Simulation summary

InGa2As3 (indium gallium arsenide) in Cc by DD-RSH-CAM with spin-orbit coupling => calculated excess of the least direct gap over the band gap by DD-RSH-CAM 0.00 eV
CsCu2TaSe4 in Ama2, start: HSE06 by G0W0 from HSE06 => least direct gap by G0W0 from HSE06 3.04 eV, excess of the least direct gap over the band gap by G0W0 from HSE06 0.03 eV
chalcopyrite InGaP2 in I-42d by r²SCAN => density 4.48 g/cm³, energy above competing phases 12 meV/atom, cohesive energy 3.44 eV/atom
Sc3CuGa2 intermetallic in P-3m1 by r2SCAN+rVV10 => density 5.21 g/cm³, energy above competing phases 30 meV/atom, cohesive energy 4.36 eV/atom, states at Fermi level 0.56 per eV per atom
CaSnAs2 (calcium tin arsenide) in I-42d by HSEsol => calculated least direct gap 1.34 eV, density 4.46 g/cm³
Rb2LiYI6 in Fm-3m, (331) surface by r²SCAN => surface energy 0.14 J/m²
TbZrSb (terbium zirconium antimonide) in I4/mmm by r2SCAN+rVV10 => shear modulus 45 GPa, Young's modulus 116 GPa
La17Bi6InO36 (lanthanum bismuth indium oxide) in P1 by r2SCANh => energy of formation -2.97 eV per atom
Lu2Si2O7 in C2/m by HSE => energy of formation -3.35 eV per atom
Zn2Sn3O8 (zinc tin oxide) in C2/m by HSE => calculated least direct gap 3.25 eV, calculated band gap with spin-orbit coupling 3.13 eV
SmGaTe2 (samarium gallium telluride) in P2_1/m by r²SCAN => density 7.05 g/cm³, energy above competing phases 42 meV/atom
SmZrPt6 intermetallic in P4/mmm by r²SCAN (remark: 4f moments left out) => net moment 0.00 μB per atom
As1 O3 Sc1 in P2_1/m, (100) surface by r²SCAN => ionization potential 6.36 eV
ZrMnP (zirconium manganese phosphide) in Pnma by r²SCAN => shear modulus 112 GPa, Young's modulus 271 GPa
ordered ZnSe0.5S0.5 in P3m1 by r2SCAN+rVV10 => density 4.81 g/cm³, energy above competing phases 16 meV/atom, cohesive energy 3.17 eV/atom
ordered TiGe0.5Si1.5 in Pmmn, H at an interstitial site by r²SCAN => binding energy of one added H atom -1.13 eV, volume that one added H atom takes up 5.5 Å³, change of the cell's net moment with one H atom added 0.00 μB
Pd7InSi2 (palladium indium silicide) in I4/mmm, neutral Pd monovacancy by r²SCAN => change of the net moment by a vacancy 0.00 μB
gamma-Li2BeSiO4 by DD-RSH-CAM => calculated band gap 10.28 eV
Ag1 As1 In2 Te2 in I-4m2 by r2SCAN+rVV10 => volume 31.6 Å³ per atom
TcFe12 intermetallic in R-3 by r²SCAN => volume 11.9 Å³ per atom
TbBiSe3 (terbium bismuth selenide) in R3m by r2SCAN+rVV10 => energy of formation -1.28 eV per atom
In2SiTe in I-42d by HSE => calculated least direct gap 1.02 eV, calculated band gap with spin-orbit coupling 0.86 eV, density 5.01 g/cm³, energy above competing phases 83 meV/atom
NaZn2GaTe4 in I-42m by r2SCAN+rVV10 => elongation of the equilibrium shape 1.04, flatness of the equilibrium shape 1, share of the equilibrium shape on its main form of face 45 %, mean surface energy of the equilibrium shape 0.35 J/m², formation energy of a 5 nm particle -0.474 eV per atom, sphericity of the equilibrium shape 0.93
ZrNbAs (zirconium niobium arsenide) in Pnma by r²SCAN => energy of formation -0.99 eV per atom
Bi5CuS8 (bismuth copper sulfide) in C2/m by r2SCAN+rVV10 => net moment 0.00 μB per atom
Ge2 Te3 in P-31c by HSE => calculated least direct gap 1.16 eV, calculated band gap with spin-orbit coupling 0.89 eV
ScPt8 intermetallic in I4/mmm, neutral Pt monovacancy, platinum-rich environment by r²SCAN => defect formation energy 0.96 eV
LuNiO3 in Pnma by r²SCAN => bulk modulus 208 GPa
Ho2SnTe in I41/amd by HSE => energy of formation -1.21 eV per atom
PbTi2O6 in Pbcn by HSE => calculated least direct gap 3.38 eV
Ag7 K1 O28 P8 in C2 by r²SCAN => volume 12.8 Å³ per atom
La2Zn5Sn intermetallic in Amm2 by r2SCAN+rVV10 => net moment 0.00 μB per atom